DFT results

According to HISS, ErCu2In in Fm-3m has a computed energy band gap of 0.00 eV.